Crystal	Space group	Theory	K_0 [GPa]
AgCu4Pt3O8	P2/m	r2SCAN	167